Simulation summary

At the HISS level, a Ge vacancy near the SiO2/Si0.75Ge0.25(110) interface (Si0.75Ge0.25 strained to Si) (d_int = 4.8 Å in Si0.75Ge0.25 (interface #1), 1NN shell: 1 Ge, 3 Si) (remark: one site in one model; a nearby site is lower; a lower state of another sort isn't counted; the carrier is trapped on other atoms nearby; the same calculation in HSE06 missed its lab check) shows a disproportionation energy U_eff for 2 D^q → D^(q+1) + D^(q−1), q = 0 of 0.78 eV and a disproportionation energy U_eff for 2 D^q → D^(q+1) + D^(q−1), q = -1 of 0.21 eV.
At the DFT (r2SCAN) level, Si on C's site near the interface of nitrided SiO2 on the polar faces of 4H-SiC (3.1 Å into the 4H-SiC from interface 2, the C face, (000-1), of 4H-SiC against nitrided SiO2, at a site bonded to 4 Si) (remark: one site in one model; includes a wider rearrangement of the stack; not converged with the cell's size; a broken-symmetry spin state; the same calculation in HSE06 missed its lab check) shows a disproportionation energy U_eff for 2 D^q → D^(q+1) + D^(q−1), q = +3 of -0.10 eV and a disproportionation energy U_eff for 2 D^q → D^(q+1) + D^(q−1), q = +2 of 0.09 eV.
At the TASK level, a Ge vacancy near the interface of HfO2 on Ge(001) (7.5 Å into the Ge from interface 1, the upper (001) face of Ge against HfO2, at a site bonded to 4 Ge) (remark: one site in one model; a nearby site is lower; a lower state of another sort isn't counted; not converged with the cell's size; the same calculation in HSE06 missed its lab check) shows a disproportionation energy U_eff for 2 D^q → D^(q+1) + D^(q−1), q = -1 of 0.07 eV.
At the HISS level, Ga on Si's site near the interface of Si3N4 on the polar faces of Al0.25Ga0.75N (1.7 Å into the amorphous Si3N4 from interface 1, the metal face, (0001), of Al0.25Ga0.75N against Si3N4, at a site bonded to 4 N) (remark: one site in one model; involves a charge at which the stack's own anions bond to each other; the same calculation in HSE06 missed its lab check) shows a disproportionation energy U_eff for 2 D^q → D^(q+1) + D^(q−1), q = 0 of 0.48 eV.
At the hybrid DFT (HSE06) level, a near-interface H_i at the GaN(0001)/HfO2 interface (interface 1: Ga-face GaN(0001)/HfO2, 2.5 Å into GaN, coordination: 1 N (q = +1), 3 Ga (q = -1)) (remark: one site in one model; this method missed its lab check) shows a disproportionation energy U_eff for 2 D^q → D^(q+1) + D^(q−1), q = 0 of -1.89 eV.
According to hybrid DFT (HSE06), N on O's site near the interface of amorphous Al2O3 on amorphous InGa3Zn2O8 (1.2 Å into the amorphous Al2O3 from interface 1, at a site bonded to 2 Al + 1 Ga) (remark: one site in one model; includes a wider rearrangement of the stack; not converged with the cell's size; an unsure charge correction; this method missed its lab check) has a disproportionation energy U_eff for 2 D^q → D^(q+1) + D^(q−1), q = +4 of 0.74 eV and a disproportionation energy U_eff for 2 D^q → D^(q+1) + D^(q−1), q = +3 of -0.72 eV.
At the DFT (r2SCAN) level, Ge on Si's site near the interface of HfO2/SiO2 on Si(001) (1.2 Å into the amorphous SiO2 from interface 2, the first interface of SiO2 with HfO2, at a site bonded to 4 O) (remark: one site in one model; includes a wider rearrangement of the stack; the same calculation in HSE06 missed its lab check) shows a disproportionation energy U_eff for 2 D^q → D^(q+1) + D^(q−1), q = -1 of -1.25 eV.
At the HISS level, amorphous indium gallium zinc oxide (In:Ga:Zn = 5:1:3 in atomic ratio) with interstitial oxygen (site hosting a peroxide anion at net defect charge 0, cation–O distances 1.97 Å (Zn) and 2.35 Å (In) for one atom, 2.11 and 2.16 Å (both In) for the other) (remark: a learned potential made the glass; not checked against measurements, and a related check on crystals missed; a single hole may be bound too weakly; one site in one model) shows an effective two-electron correlation energy (U_eff) of -0.80 eV.